Calculated properties

transition-state theory on rev-vdW-DF2//r2SCAN+rVV10 gives bis(ethylcyclopentadienyl)ruthenium adsorbed on a full inhibitor layer of (dimethylamino)dimethyl(octyl)silane (bound by SiMe2(nOct)(NMe2) → SiC12H28N* + ½ H2; 1.9 per nm²) on bare Ru(0001) surface (1.57 nm² cell) (remark: not checked against measurements; the inhibitors move aside, over an unknown barrier; with estimated vibrations) a k<sub>B</sub> T² d ln k<sub>des</sub>/dT for molecular desorption at 250 °C of 0.85 eV, a 150 °C rate constant for desorption as the intact molecule, as log10(k/s⁻¹) of 8.1, a 250 °C rate constant for desorption as the intact molecule, as log10(k/s⁻¹) of 10.1 and a 350 °C rate constant for desorption as the intact molecule, as log10(k/s⁻¹) of 11.4.
transition-state theory on optB88-vdW//r2SCAN+rVV10 gives H2 adsorbed on amorphous WO3 with 4.1 OH per nm² (a model of tungsten's native oxide), carrying the product of O-H* + Ru(EtCp)(NC4H4) → O-Ru(EtCp)* + pyrrole (1.46 nm² cell) (remark: not checked against measurements; includes a rearrangement of the surface; one patch of a glass that a learned potential made; the reference surface relaxed to a lower form) a k<sub>B</sub> T² d ln k<sub>des</sub>/dT for molecular desorption at 250 °C of 0.30 eV, a 150 °C rate constant for desorption as the intact molecule, as log10(k/s⁻¹) of 11.8, a 250 °C rate constant for desorption as the intact molecule, as log10(k/s⁻¹) of 12.4 and a 350 °C rate constant for desorption as the intact molecule, as log10(k/s⁻¹) of 12.9.
transition-state theory on ωB97M-V//r2SCAN+rVV10 gives tricarbonyl(trimethylenemethane)ruthenium adsorbed on a full inhibitor layer of (dimethylamino)dimethyl(octyl)silane (bound by SiMe2(nOct)(NMe2) + H* → SiC10H23* + C2H7N; 2.8 per nm²), less one molecule per cell, on non-crystalline SiO<sub>2</sub> with 4.1 surface OH groups per square nanometer (1.45 nm² cell) (remark: not checked against measurements; one patch of a glass that a learned potential made; the reference layer relaxed to a lower form; the slab has a lower form; with estimated vibrations) a k<sub>B</sub> T² d ln k<sub>des</sub>/dT for molecular desorption at 250 °C of 0.67 eV, a 150 °C rate constant for desorption as the intact molecule, as log10(k/s⁻¹) of 9.6, a 250 °C rate constant for desorption as the intact molecule, as log10(k/s⁻¹) of 11.1 and a 350 °C rate constant for desorption as the intact molecule, as log10(k/s⁻¹) of 12.1.
transition-state theory on optB88-vdW//r2SCAN+rVV10 gives HfI4 adsorbed on a full inhibitor layer of (dimethylamino)trimethylsilane (bound by SiMe3(NMe2) + H* → SiC3H9* + C2H7N; 2.5 per nm²) on non-crystalline HfO<sub>2</sub> with 6.7 surface OH groups per square nanometer (1.19 nm² cell) (remark: not checked against measurements; one patch of a glass that a learned potential made; with estimated vibrations) a k<sub>B</sub> T² d ln k<sub>des</sub>/dT for molecular desorption at 250 °C of 0.96 eV, a 150 °C rate constant for desorption as the intact molecule, as log10(k/s⁻¹) of 7.2, a 250 °C rate constant for desorption as the intact molecule, as log10(k/s⁻¹) of 9.4 and a 350 °C rate constant for desorption as the intact molecule, as log10(k/s⁻¹) of 10.8.
transition-state theory on optB88-vdW//r2SCAN+rVV10 predicts that trimethoxy(propyl)silane adsorbed on wurtzite CoO(0001) with 5.7 bridging OH per nm² (a model of cobalt's native oxide) (1.40 nm² cell) (remark: not checked against measurements; includes a rearrangement of the surface; this method nearly closes the oxide's gap) has a k<sub>B</sub> T² d ln k<sub>des</sub>/dT for molecular desorption at 250 °C of 1.34 eV, a 150 °C rate constant for desorption as the intact molecule, as log10(k/s⁻¹) of 6.5, a 250 °C rate constant for desorption as the intact molecule, as log10(k/s⁻¹) of 9.6, a 350 °C rate constant for desorption as the intact molecule, as log10(k/s⁻¹) of 11.7 and a 450 °C rate constant for desorption as the intact molecule, as log10(k/s⁻¹) of 13.1.
transition-state theory on r2SCAN+rVV10 predicts that MoCl5 adsorbed on a full inhibitor layer of butylphosphonic acid (bound by BuPO3H2 → PC4H10O3* + ½ H2; 5.2 per nm²), less one molecule per cell, on distorted cubic TaN(100), bare (1.54 nm² cell) (remark: not checked against measurements; each molecule is taken to wait as the bound ion; the adsorbed precursor is ionized, so this holds only at about one per cell; the ideal slab's distortion is peculiar to this cell; the reference layer relaxed to a lower form; with estimated vibrations) has a k<sub>B</sub> T² d ln k<sub>des</sub>/dT for molecular desorption at 400 °C of 2.30 eV, a log10 of the prefactor of molecular desorption in s⁻¹ at 400 °C of 16.8, a 250 °C rate constant for desorption as the intact molecule, as log10(k/s⁻¹) of -5.3, a 400 °C rate constant for desorption as the intact molecule, as log10(k/s⁻¹) of -0.4 and a 550 °C rate constant for desorption as the intact molecule, as log10(k/s⁻¹) of 2.7.
transition-state theory on rev-vdW-DF2//r2SCAN+rVV10 predicts that tricarbonyl(trimethylenemethane)ruthenium adsorbed on bare Ta(110) surface (1.23 nm² cell) (remark: this method missed its lab check on desorption; the adsorbed molecule has a nearly broken bond) has a k<sub>B</sub> T² d ln k<sub>des</sub>/dT for molecular desorption at 250 °C of 7.15 eV, a 150 °C rate constant for desorption as the intact molecule, as log10(k/s⁻¹) of -64.9, a 250 °C rate constant for desorption as the intact molecule, as log10(k/s⁻¹) of -48.6, a 350 °C rate constant for desorption as the intact molecule, as log10(k/s⁻¹) of -37.5 and a 450 °C rate constant for desorption as the intact molecule, as log10(k/s⁻¹) of -29.6.
transition-state theory on optB88-vdW//r2SCAN+rVV10 gives HfCl4 adsorbed on a full inhibitor layer of 1-hexene (bound by BuCHCH2 → C6H11* + ½ H2; 2.7 per nm²) on bare Cu(111) surface (1.48 nm² cell) (remark: not checked against measurements; with estimated vibrations) a k<sub>B</sub> T² d ln k<sub>des</sub>/dT for molecular desorption at 250 °C of 0.63 eV, a 150 °C rate constant for desorption as the intact molecule, as log10(k/s⁻¹) of 9.0, a 250 °C rate constant for desorption as the intact molecule, as log10(k/s⁻¹) of 10.4 and a 350 °C rate constant for desorption as the intact molecule, as log10(k/s⁻¹) of 11.4.